Calculated properties

Sc2Zr3N4 in P-3m1 was studied in r2SCAN meta-GGA, where its calculated density equals 5.78 g/cc, its atomization energy per atom equals 6.71 eV per atom and its DOS at the Fermi level equals 0.266 per eV per atom. Within r2SCAN meta-GGA, copper cadmium germanium sulfide in I$\bar{4}$2m is found to have a formation enthalpy of -0.52 eV per atom. Sc$_{6}$Bi$_{17}$LaO$_{36}$ in P1 was studied in r²SCANh, where its net magnetization equals 0.00 μ_B/atom. Within r²SCAN+rVV10, Sc5SbTe5 in C2/m is found to have an elongation of the equilibrium crystal shape of 1.05, a flatness of the equilibrium crystal habit of 1.12, a relative area of the most exposed facet family in the Wulff construction of 36 %, a Wulff-averaged surface energy of 0.565 J/m^2, a nanoparticle formation energy (size 5 nm) of -1.229 eV per atom and an equilibrium crystal shape (ECS) sphericity Ψ of 0.82. Within r2SCAN meta-GGA, MgTe$_{2}$O$_{5}$ in Pbcn is found to have a shear modulus of elasticity of 40 GPa and a modulus of elasticity of 99 GPa. Within the study of doping limits (r²SCAN+rVV10, against HSE06's band edges), Ga$_{4}$Se$_{3}$ in Pnnm is found to have an n-type pinning energy below the CBM of 0.77 eV and a p-type doping limit relative to the valence band maximum of 0.35 eV. Within r2SCAN meta-GGA, an AlAgMg$_{2}$(001) slab in Cmcm is found to have a F adsorption energy (r2SCAN) of -2.051 eV. Within r2SCAN meta-GGA, La$_{3}$SiBr$_{3}$ in I4$_{1}$32 is found to have a formation enthalpy of -1.73 eV per atom. Sn$_{4}$PdSr$_{23}$O$_{32}$ in Cmmm was studied in r²SCANh (remark: the magnetic order is undecided), where its net magnetization equals 0.03 μ_B/atom. a RuTa$_{8}$(110) slab in I4/mmm was studied in r²SCAN+rVV10, where its surface energy σ equals 2.92 J/m^2. Ti7Nb8C16Bi in P-1 was studied in DFT (PBEsol), where its mean atomic volume equals 10.9 Å^3/atom. Mo$_{6}$Ta$_{5}$Hf in Immm was studied in r2SCAN meta-GGA, where its net magnetization equals 0.00 μ_B/atom. CdCu$_{2}$SiSe$_{4}$ in I$\bar{4}$2m was studied in r²SCAN+rVV10, where its A({001})/A$_{total}$ from the Wulff construction equals 21.9 %. a MgSrAs$_{2}$O$_{7}$(10$\bar{4}$) slab in P2$_{1}$/c was studied in r2SCAN meta-GGA, where its VBM depth below vacuum equals 7.37 eV. Within r2SCAN meta-GGA, an indium metal(100) slab in Fm$\bar{3}$m is found to have a vacuum work function of 3.98 eV. Experimentally, In (tetragonal, In type, I4/mmm) has a work function of 4.08 eV. Within optB86b-vdW, ilmenite-type zinc tin trioxide in R$\bar{3}$ is found to have a calculated density of 6.65 g/cc and a signed distance to the hull of all other phases (positive above) of 43 meV per atom. a tetragonal spinel cobalt manganite(001) slab was studied in r²SCAN+U, where its VBM depth below vacuum equals 5.19 eV. a ZnSiAsP(221) slab in Cc was studied in r2SCAN meta-GGA, where its surface energy σ equals 0.91 J/m^2. Within r2SCAN meta-GGA, the (110) surface of SrAl4 in I4/mmm is found to have a surface energy σ of 0.92 J/m^2. ScCuS$_{2}$ in P3m1 was studied in DFT (PBEsol), where its calculated density equals 4.09 g/cc. Within r²SCAN+rVV10, Ti5Pd in Cmmm is found to have a shear modulus of elasticity of 46 GPa and a modulus of elasticity of 124 GPa. ScY$_{2}$N$_{3}$ in P$\bar{3}$m1 was studied in HSE06 (on a learned potential's structures, which DFT didn't relax again where its forces were small, with any size correction from that potential's own relaxations, and in HSE06's lattice) (remark: here with no correction for the supercell's size), where its HSE06-calculated migration energy E$_{m}$ of Cu_i along the easiest route equals 0.273 eV. Within r²SCAN+rVV10, Ga$_{2}$La$_{4}$O in I4/mmm is found to have a shear modulus of elasticity of 25 GPa and a modulus of elasticity of 65 GPa. Within r²SCAN+rVV10, an antimony(III) azide(0001) slab in R$\bar{3}$ is found to have a VBM depth below vacuum of 7.06 eV. Within the study of a defect (r²SCAN+rVV10, against HSE06's band edges), the $\mathrm{O_{i}}$ defect in CdHg$_{2}$Te$_{2}$S in Cmc2$_{1}$ is found to have an E$_{f}$(defect) at E$_{F}$ = (E$_{V}$ + E$_{C}$)/2 for the most favorable chemical potentials of 1.43 eV and a formation energy of the interstitial with the Fermi level at midgap, referenced to the pure element of -0.55 eV. Within r2SCAN meta-GGA, MgCaGe in P4/nmm is found to have a formation enthalpy of -0.64 eV per atom. Within HSE06 hybrid DFT, SnCdAg$_{2}$Te$_{4}$ in I$\bar{4}$2m is found to have a net magnetization of 0.00 μ_B/atom. HfTlF$_{5}$ in P2$_{1}$/c was studied in r2SCAN meta-GGA, where its calculated density equals 7.68 g/cc, its signed distance to the hull of all other phases (positive above) equals -19 meV per atom and its atomization energy per atom equals 5.36 eV per atom. Within DFT (PBEsol), Mn$_{2}$BaO$_{3}$ in Immm is found to have a calculated density of 6.13 g/cc and a signed distance to the hull of all other phases (positive above) of 214 meV per atom. FeSi4P4 in P1 was studied in TASK, where its calculated energy difference ΔE$_{g}$ between the smallest direct and fundamental band gaps in TASK equals 0.26 eV. Pb$_{4}$Hg in R$\bar{3}$m was studied in r²SCAN+rVV10, where its net magnetization equals 0.00 μ_B/atom. Within r2SCAN meta-GGA, Ni$_{9}$Ge$_{4}$B$_{2}$ in I$\bar{4}$2m is found to have a calculated density of 8.56 g/cc, a signed distance to the hull of all other phases (positive above) of 11 meV per atom, an atomization energy per atom of 4.93 eV per atom and a DOS at the Fermi level of 0.37 per eV per atom.